Simulation summary

When ThCo2Ge2 in I4/mmm is calculated with r²SCAN, the free-carrier plasma energy without interband screening is 4.37 eV, the smallest principal Drude plasma energy ħω_p is 3.89 eV, the position of the lowest plasmon resonance is 16.41 eV, the solar energy absorption of an opaque layer is 52 %, the visible transmittance T_vis at a film thickness of 10 nm is 31 % and the width of the photon-energy range with hyperbolic dispersion is 0.00 eV.
When Zn3Ga in Pm-3m is calculated with r²SCAN, the free-carrier plasma energy without interband screening is 11.75 eV, the position of the lowest plasmon resonance is 12.96 eV, the localized surface plasmon resonance quality factor −ε_1/ε_2 at 633 nm is 1.8, the solar energy absorption of an opaque layer is 10 %, the visible transmittance T_vis at a film thickness of 10 nm is 13 % and the average imaginary part of the interband relative permittivity (800–2500 nm) is 32.
When HfZrZn17 in R3m is calculated with r²SCAN, the free-carrier plasma energy without interband screening is 3.93 eV, the smallest principal Drude plasma energy ħω_p is 3.71 eV, the position of the lowest plasmon resonance is 13.26 eV, the solar energy absorption of an opaque layer is 41 %, the visible transmittance T_vis at a film thickness of 10 nm is 15 % and the width of the photon-energy range with hyperbolic dispersion is 0.00 eV.
We ran r²SCAN on La3In4Ga2 in C2/m and found that its free-carrier plasma energy without interband screening is 3.09 eV, its smallest principal Drude plasma energy ħω_p is 2.97 eV, its position of the lowest plasmon resonance is 12.04 eV, its solar energy absorption of an opaque layer is 50 %, its visible transmittance T_vis at a film thickness of 10 nm is 27 % and its width of the photon-energy range with hyperbolic dispersion is 0.00 eV.
We ran r²SCAN on CaPdPtGe2 in P4/nmm and found that its free-carrier plasma energy without interband screening is 4.92 eV, its smallest principal Drude plasma energy ħω_p is 3.07 eV, its position of the lowest plasmon resonance is 13.78 eV, its localized surface plasmon resonance quality factor −ε_1/ε_2 at 633 nm is 0.99, its solar energy absorption of an opaque layer is 33 % and its visible transmittance T_vis at a film thickness of 10 nm is 39 %.
We ran r²SCAN on Y3Cu2Au4 in C2/m and found that its free-carrier plasma energy without interband screening is 5.04 eV, its smallest principal Drude plasma energy ħω_p is 3.86 eV, its position of the lowest plasmon resonance is 11.83 eV, its localized surface plasmon resonance quality factor −ε_1/ε_2 at 633 nm is 1.1, its solar energy absorption of an opaque layer is 33 % and its visible transmittance T_vis at a film thickness of 10 nm is 45 %.
We ran r²SCAN on MgPdAg2 in P4/mmm and found that its free-carrier plasma energy without interband screening is 6.24 eV, its smallest principal Drude plasma energy ħω_p is 5.19 eV, its position of the lowest plasmon resonance is 7.82 eV, its localized surface plasmon resonance quality factor −ε_1/ε_2 at 633 nm is 1.7, its solar energy absorption of an opaque layer is 28 % and its visible transmittance T_vis at a film thickness of 10 nm is 44 %.
When Hf2Co3Ga in P63/mmc is calculated with r²SCAN, the free-carrier plasma energy without interband screening is 1.97 eV, the smallest principal Drude plasma energy ħω_p is 1.52 eV, the position of the lowest plasmon resonance is 18.42 eV, the solar energy absorption of an opaque layer is 39 %, the visible transmittance T_vis at a film thickness of 10 nm is 17 % and the width of the photon-energy range with hyperbolic dispersion is 0.00 eV.
We ran r²SCAN on ZrMoP in P-62m and found that its free-carrier plasma energy without interband screening is 2.41 eV, its smallest principal Drude plasma energy ħω_p is 2.02 eV, its position of the lowest plasmon resonance is 21.10 eV, its solar energy absorption of an opaque layer is 48 %, its visible transmittance T_vis at a film thickness of 10 nm is 15 % and its width of the photon-energy range with hyperbolic dispersion is 0.00 eV.
When ZrZnSb2 in P4/mmm is calculated with r²SCAN, the free-carrier plasma energy without interband screening is 5.31 eV, the smallest principal Drude plasma energy ħω_p is 4.85 eV, the position of the lowest plasmon resonance is 16.15 eV, the localized surface plasmon resonance quality factor −ε_1/ε_2 at 633 nm is 0.16, the solar energy absorption of an opaque layer is 37 % and the visible transmittance T_vis at a film thickness of 10 nm is 18 %.
When Mg4IrPt3 in P4/mmm is calculated with r²SCAN, the free-carrier plasma energy without interband screening is 5.72 eV, the smallest principal Drude plasma energy ħω_p is 5.38 eV, the position of the lowest plasmon resonance is 16.10 eV, the localized surface plasmon resonance quality factor −ε_1/ε_2 at 633 nm is 0.72, the solar energy absorption of an opaque layer is 30 % and the visible transmittance T_vis at a film thickness of 10 nm is 25 %.
We ran r²SCAN on FeCoNiIr in Pmmm and found that its free-carrier plasma energy without interband screening is 6.23 eV, its smallest principal Drude plasma energy ħω_p is 6.10 eV, its position of the lowest plasmon resonance is 21.51 eV, its localized surface plasmon resonance quality factor −ε_1/ε_2 at 633 nm is 0.26, its solar energy absorption of an opaque layer is 32 % and its visible transmittance T_vis at a film thickness of 10 nm is 15 %.
When SrPd4Ga8 in I4/mmm is calculated with r²SCAN, the free-carrier plasma energy without interband screening is 4.58 eV, the smallest principal Drude plasma energy ħω_p is 3.69 eV, the position of the lowest plasmon resonance is 14.14 eV, the localized surface plasmon resonance quality factor −ε_1/ε_2 at 633 nm is 0.17, the solar energy absorption of an opaque layer is 36 % and the visible transmittance T_vis at a film thickness of 10 nm is 18 %.
We ran r²SCAN on CaY3Ag4 in P4/mmm and found that its free-carrier plasma energy without interband screening is 4.72 eV, its smallest principal Drude plasma energy ħω_p is 4.45 eV, its position of the lowest plasmon resonance is 11.23 eV, its localized surface plasmon resonance quality factor −ε_1/ε_2 at 633 nm is 0.88, its solar energy absorption of an opaque layer is 36 % and its visible transmittance T_vis at a film thickness of 10 nm is 55 %.
We ran r²SCAN on CuAu5 in P4/mmm and found that its free-carrier plasma energy without interband screening is 8.80 eV, its smallest principal Drude plasma energy ħω_p is 8.52 eV, its localized surface plasmon resonance quality factor −ε_1/ε_2 at 633 nm is 2.0, its solar energy absorption of an opaque layer is 21 %, its visible transmittance T_vis at a film thickness of 10 nm is 50 % and its width of the photon-energy range with hyperbolic dispersion is 0.00 eV.
We ran r²SCAN on Ti5Sn3As in P63/mcm and found that its free-carrier plasma energy without interband screening is 2.44 eV, its smallest principal Drude plasma energy ħω_p is 2.05 eV, its position of the lowest plasmon resonance is 17.05 eV, its solar energy absorption of an opaque layer is 47 %, its visible transmittance T_vis at a film thickness of 10 nm is 29 % and its width of the photon-energy range with hyperbolic dispersion is 0.00 eV.
When Mn2FeGa in Fm-3m is calculated with r²SCAN, the free-carrier plasma energy without interband screening is 2.92 eV, the position of the lowest plasmon resonance is 15.19 eV, the localized surface plasmon resonance quality factor −ε_1/ε_2 at 633 nm is 0.04, the solar energy absorption of an opaque layer is 44 %, the visible transmittance T_vis at a film thickness of 10 nm is 27 % and the average imaginary part of the interband relative permittivity (800–2500 nm) is 40.
We ran r²SCAN on MnNi2Zn in Fm-3m and found that its free-carrier plasma energy without interband screening is 6.45 eV, its position of the lowest plasmon resonance is 14.72 eV, its localized surface plasmon resonance quality factor −ε_1/ε_2 at 633 nm is 0.26, its solar energy absorption of an opaque layer is 38 %, its visible transmittance T_vis at a film thickness of 10 nm is 31 % and its average imaginary part of the interband relative permittivity (800–2500 nm) is 17.
We ran r²SCAN on Sc8C3NS4 in R-3m and found that its free-carrier plasma energy without interband screening is 3.18 eV, its smallest principal Drude plasma energy ħω_p is 2.90 eV, its position of the lowest plasmon resonance is 1.02 eV, its extent of the optically clear region above the plasmon energy is 0.48 eV, its solar energy absorption of an opaque layer is 66 % and its visible transmittance T_vis at a film thickness of 10 nm is 42 %.
We ran r²SCAN on Y10Ge3As3 in P-62m and found that its free-carrier plasma energy without interband screening is 2.06 eV, its smallest principal Drude plasma energy ħω_p is 1.94 eV, its position of the lowest plasmon resonance is 15.06 eV, its solar energy absorption of an opaque layer is 55 %, its visible transmittance T_vis at a film thickness of 10 nm is 33 % and its width of the photon-energy range with hyperbolic dispersion is 0.00 eV.
When NiGe in P4/nmm is calculated with r²SCAN, the free-carrier plasma energy without interband screening is 5.40 eV, the smallest principal Drude plasma energy ħω_p is 5.27 eV, the position of the lowest plasmon resonance is 18.55 eV, the localized surface plasmon resonance quality factor −ε_1/ε_2 at 633 nm is 0.15, the solar energy absorption of an opaque layer is 42 % and the visible transmittance T_vis at a film thickness of 10 nm is 22 %.
When Ti4Mn3Cu in P4/mmm is calculated with r²SCAN, the free-carrier plasma energy without interband screening is 3.69 eV, the smallest principal Drude plasma energy ħω_p is 3.36 eV, the position of the lowest plasmon resonance is 15.84 eV, the solar energy absorption of an opaque layer is 43 %, the visible transmittance T_vis at a film thickness of 10 nm is 19 % and the width of the photon-energy range with hyperbolic dispersion is 0.00 eV.
We ran r²SCAN on Sc2Pt4AlSi in Amm2 and found that its free-carrier plasma energy without interband screening is 3.67 eV, its smallest principal Drude plasma energy ħω_p is 2.37 eV, its position of the lowest plasmon resonance is 13.41 eV, its solar energy absorption of an opaque layer is 50 %, its visible transmittance T_vis at a film thickness of 10 nm is 22 % and its width of the photon-energy range with hyperbolic dispersion is 0.00 eV.
We ran r²SCAN on LaCuAl2Si in I4mm and found that its free-carrier plasma energy without interband screening is 3.18 eV, its smallest principal Drude plasma energy ħω_p is 2.41 eV, its position of the lowest plasmon resonance is 14.31 eV, its solar energy absorption of an opaque layer is 41 %, its visible transmittance T_vis at a film thickness of 10 nm is 20 % and its width of the photon-energy range with hyperbolic dispersion is 0.00 eV.
We ran r²SCAN on Zr2PdZn in P4/mmm and found that its free-carrier plasma energy without interband screening is 4.20 eV, its smallest principal Drude plasma energy ħω_p is 4.14 eV, its position of the lowest plasmon resonance is 13.50 eV, its localized surface plasmon resonance quality factor −ε_1/ε_2 at 633 nm is 0.32, its solar energy absorption of an opaque layer is 38 % and its visible transmittance T_vis at a film thickness of 10 nm is 34 %.
We ran r²SCAN on cubic antiperovskite Ni3ZnN and found that its free-carrier plasma energy without interband screening is 3.73 eV, its position of the lowest plasmon resonance is 13.65 eV, its solar energy absorption of an opaque layer is 52 %, its visible transmittance T_vis at a film thickness of 10 nm is 42 % and its average imaginary part of the interband relative permittivity (800–2500 nm) is 18.
We ran r²SCAN on LaRhPtAl2 in P4/nmm and found that its free-carrier plasma energy without interband screening is 3.77 eV, its smallest principal Drude plasma energy ħω_p is 2.85 eV, its position of the lowest plasmon resonance is 13.67 eV, its localized surface plasmon resonance quality factor −ε_1/ε_2 at 633 nm is 0.14, its solar energy absorption of an opaque layer is 41 % and its visible transmittance T_vis at a film thickness of 10 nm is 28 %.
We ran r²SCAN on YSc2Al6 in P6/mmm and found that its free-carrier plasma energy without interband screening is 4.58 eV, its smallest principal Drude plasma energy ħω_p is 3.73 eV, its position of the lowest plasmon resonance is 15.04 eV, its solar energy absorption of an opaque layer is 44 %, its visible transmittance T_vis at a film thickness of 10 nm is 24 % and its width of the photon-energy range with hyperbolic dispersion is 0.00 eV.
When Hf3Zr3CuSb2 in P-62m is calculated with r²SCAN, the free-carrier plasma energy without interband screening is 2.97 eV, the smallest principal Drude plasma energy ħω_p is 1.50 eV, the position of the lowest plasmon resonance is 17.51 eV, the solar energy absorption of an opaque layer is 47 %, the visible transmittance T_vis at a film thickness of 10 nm is 23 % and the width of the photon-energy range with hyperbolic dispersion is 0.00 eV.
We ran r²SCAN on Sr2Ag3Al4Si in P-4m2 and found that its free-carrier plasma energy without interband screening is 4.88 eV, its smallest principal Drude plasma energy ħω_p is 3.46 eV, its position of the lowest plasmon resonance is 12.24 eV, its localized surface plasmon resonance quality factor −ε_1/ε_2 at 633 nm is 0.22, its solar energy absorption of an opaque layer is 36 % and its visible transmittance T_vis at a film thickness of 10 nm is 28 %.
When Y2Co3Al14 in P63/mmc is calculated with r²SCAN, the free-carrier plasma energy without interband screening is 2.36 eV, the smallest principal Drude plasma energy ħω_p is 1.79 eV, the position of the lowest plasmon resonance is 16.49 eV, the solar energy absorption of an opaque layer is 40 %, the visible transmittance T_vis at a film thickness of 10 nm is 16 % and the width of the photon-energy range with hyperbolic dispersion is 0.00 eV.
We ran r²SCAN on LaScZrIr2 in I-4m2 and found that its free-carrier plasma energy without interband screening is 2.65 eV, its smallest principal Drude plasma energy ħω_p is 2.46 eV, its position of the lowest plasmon resonance is 12.04 eV, its solar energy absorption of an opaque layer is 45 %, its visible transmittance T_vis at a film thickness of 10 nm is 26 % and its width of the photon-energy range with hyperbolic dispersion is 0.00 eV.